{"compound": "FeTi4", "space_group": "I4/m", "system": "external pressure of 3 GPa", "method": "PET-OMat-S (machine-learned potential)", "remark": "without LO-TO splitting", "highest phonon wavenumber at q = 0 (without LO–TO splitting) [cm-1]": 285}
{"compound": "ScAu2Sn", "space_group": "I4/mmm", "method": "DFT (PBEsol)", "density of states within about 0.2 eV of the Fermi energy [states/eV per atom]": 0.356, "average Fermi velocity [10⁵ m/s]": 8.782, "c11 [GPa]": 156.6, "c12 [GPa]": 69.11, "c13 [GPa]": 112.8, "c33 [GPa]": 112.5}
{"compound": "A15 AlV3", "system": "uniaxial strain ∥ [110]: -0.75%", "method": "HSE06 hybrid DFT", "computed energy gap [eV]": 0.00, "measured": "unstrained AlV3 (A15, Pm-3n): band gap 0 eV (a metal, no gap)"}
{"compound": "rock salt nickel monoxide", "method": "HSE06 hybrid DFT", "remark": "not the ground state", "maximum site-projected spin moment [Bohr magnetons]": 1.742, "measured": "ordered moment 1.8 μB (for Ni, antiferromagnetic)"}
{"compound": "InPd2Ti", "space_group": "Fm-3m", "method": "DFT-LDA", "lowest Γ-point phonon frequency excluding acoustic modes (imaginary reported as negative) [cm-1]": 95.40}
{"compound": "ZnHg3CdS5", "space_group": "R3m", "system": "external pressure of 1.5 GPa", "method": "DFT-LDA", "average volume per atom [Å^3/atom]": 22.9}
{"compound": "Sn2Mg2Se3Te", "space_group": "Cm", "system": "biaxially strained by -3% in the (100) plane, cell otherwise fixed", "method": "r2SCAN meta-GGA", "elastic strain energy [meV per atom]": 14.82, "average in-plane stress (tensile positive) [GPa]": -3.267}
{"compound": "GaAlIn2NAs3", "space_group": "Cm", "method": "HSE06 hybrid DFT", "mass per unit volume [g/cm^3]": 5.419, "average nearest-neighbor distance [angstrom]": 2.214, "cell length a [angstrom]": 7.849, "unit-cell edge length b [angstrom]": 7.967, "c [angstrom]": 6.783, "cell angle beta (conventional cell) [deg]": 125.3}
{"compound": "Ta2O5 (tantalum(V) oxide)", "space_group": "Cmmm", "system": "sheared by +3% between the [001] and [100] axes", "method": "r2SCAN meta-GGA", "remark": "without LO-TO splitting", "highest phonon wavenumber at q = 0 (without LO–TO splitting) [cm-1]": 859}
{"compound": "AgIn4LaS8", "space_group": "R3m", "method": "r2SCAN meta-GGA", "cell length a [angstrom]": 7.789, "c [angstrom]": 19.50, "mass per unit volume [g/cm^3]": 4.679, "average nearest-neighbor distance [angstrom]": 2.559}
{"compound": "IrPb", "space_group": "Cmcm", "method": "PET-MAD-S 1.6 (machine-learned potential)", "ω_max(Γ) of the simulation cell [cm-1]": 170.0}
{"compound": "baddeleyite-type TaNO", "method": "vdW-DF2", "computed energy gap [eV]": 2.00, "measured": "band gap 2.4 eV"}